[TPSS] MoIr3 (P63/mmc), In substituting for Mo, 1 in 6: density of states within about 0.4 eV of the Fermi energy = 0.528 states/eV per atom
[HSE06] Ga₃N₂P (Cmc2₁), (110) face, film 10.2 angstroms in thickness: computed minimum direct band gap = 2.749 eV
[r2SCAN] MgAl₂GeN₄ (Pm), nitrogen-site sulfur (SN) (next to 1 Al, 1 Ge and 2 Mg), 1 in every 16 substituted: computed max. energy gap near E_F = 1.269 eV, computed occupied-unoccupied gap = 0.246 eV
[PBEsol] Fe₂AlGe (Pm3̄m), neutral helium interstitial (Heᵢ), 32-site supercell, all Δμ = 0 relative to the elemental phases: energy of formation = 4.51 eV
[PBEsol+DMFT] V4NiGa (Cmmm), (100) surface, 7.8 Å film: maximum PM-phase persistent d-shell moment = 0.474 Bohr magnetons, max. instantaneous d moment = 2.028 Bohr magnetons, quasiparticle mass enhancement = 1.365
[HSE06] Cu3AsTe4 (Pmn21), Al substituting for As, 1 in 4: density of states within about 0.4 eV of the Fermi energy = 0.253 states/eV per atom
[HSE06] Fr4ZnP2 (R-3m), Si substituting for P, 1 in 8 (remark: doubtful: the cell isn't fully relaxed): computed max. energy gap near E_F = 0.569 eV, computed occupied-unoccupied gap = 0.569 eV, total magnetization of the cell = 1 Bohr magnetons, maximum local spin moment = 0.185 Bohr magnetons
[r2SCAN+rVV10+SOC] BaPtGa (P2₁3), (001) face, film 10.2 angstroms in thickness: vacuum work function = 2.98 eV
[r2SCAN+rVV10+SOC] TiRuFeGe (F4̄3m), germanium-site thallium (TlGe), 1 in every 8 substituted: computed max. energy gap near E_F = 0.273 eV, computed occupied-unoccupied gap = 0.000 eV
[HSEsol] Zr4Ru (I4/m), (101) surface, 12.1 Å film: density of states within about 0.2 eV of the Fermi energy = 0.768 states/eV per atom
[PBEsol] Cs₂AgVS₄ (Fddd), vanadium-site titanium (Ti_{V}), 1 in every 4 substituted: substitution energy E_sub = -0.21 eV
[HSE06] SrNi₂Ga₂, (001)-oriented film, thickness t ≈ 9 Å (ordered-cell indices), Rh substitution at the outermost Ni sites: vacuum work function = 3.42 eV
[LDA] ordered Zr₀.₅Ti₀.₅Se₂ (P2/m), zirconium-site bismuth (BiZr), 1 in every 4 substituted (remark: doubtful: it includes the strain energy of another functional's geometry): substitution energy E_sub = 4.02 eV
[r2SCAN] In2Ga3PAs4 (Imm2), (100) surface, 8.2 Å film: valence band maximum below the vacuum level = 5.21 eV
[r2SCAN] AgNbSe3 (Cmcm), (100) surface, 5.2 Å film: vacuum work function = 5.49 eV
[LDA] AuO (P2₁/c), (110) face, film 14.0 angstroms in thickness (remark: doubtful: it includes the strain energy of another functional's geometry): specific surface energy = 1.26 J m⁻²
[HSE06] Ni₃O₈ (R3̄) (remark: not the ground state): density of states within about 0.4 eV of the Fermi energy = 0.168 states/eV per atom, spin polarisation in the vicinity of the Fermi level = 99.93 %, maximum local spin moment = 1.482 Bohr magnetons
[LAK] KBaSb (F4̄3m), (110) face, film 11.5 angstroms in thickness: electron affinity = 2.16 eV
[LDA] KNa₂LaI₆ (R3): cell volume per atom = 39.2 Å3/atom
[MACE-MPA-0 (machine-learned potential)] TiNbVIr (F-43m): E_form = -0.46 eV atom⁻¹
[PBEsol] tetragonal perovskite strontium hafnate, strontium-site scandium (ScSr), 1 in every 6 substituted (remark: doubtful: the cell's symmetry or starting geometry may have kept it from a lower structure): computed max. energy gap near E_F = 4.059 eV, computed occupied-unoccupied gap = 0.000 eV; vs experiment: undoped SrHfO3 (cubic perovskite, Pm-3m): band gap 6.1 eV
[r2SCAN] Mg₇In₂ (P3̄1m), neutral magnesium on the indium site (MgIn), simulation box of 27 atoms: density of states within about 0.4 eV of the Fermi energy = 0.366 states/eV per atom
[MS-PBEl] V₂Ru₂Ga (Cmcm), (001) face, film 8.3 angstroms in thickness: density of states within about 0.2 eV of the Fermi energy = 0.794 states/eV per atom
[r2SCAN+D3(BJ)] Ba4SbBr5 (C2/m), (110) surface, 19.0 Å film: specific surface energy = 0.40 J m⁻²
[PBEsol] Mn2Ir, (010) film, about 7 Å thick, with Co for the outermost Ir (remark: doubtful): vacuum work function = 4.22 eV
[PBEsol] La2GaAl7 (P-4m2): E_form = -0.36 eV atom⁻¹
[r2SCAN+rVV10] MnPdO4, F substituting for O (next to 2 Mn and 1 Pd) in a sheet, 1 in 24 (remark: not the ground state): valence band maximum below the vacuum level = 7.44 eV
[PBEsol+SOC] orthorhombic MnCoGe, (001) face, film 3.5 angstroms in thickness: density of states within about 0.2 eV of the Fermi energy = 1.001 states/eV per atom, maximum local spin moment = 3.151 Bohr magnetons, largest orbital moment magnitude on any atom = 0.092 Bohr magnetons
[GW (G₀W₀@PBE)] Ca₂AuO₂Br (R3̄m), (112̄0) face, film 5.7 angstroms in thickness: computed minimum direct band gap = 4.267 eV
[r2SCAN+SOC] Ag₅Cu₄ (Fmm2): density of states within about 0.2 eV of the Fermi energy = 0.253 states/eV per atom
[PBEsol] Bi₂InSbTe₆, (010)-oriented film, ~10 Å thick, indexed on the ordered crystal's axes: vacuum work function = 4.25 eV
[HISS] La₃YO₆ (R3̄), lanthanum-site calcium (CaLa), 1 in every 12 substituted: computed max. energy gap near E_F = 3.649 eV, computed occupied-unoccupied gap = 2.354 eV, total magnetization of the cell = 1 Bohr magnetons, maximum local spin moment = 0.856 Bohr magnetons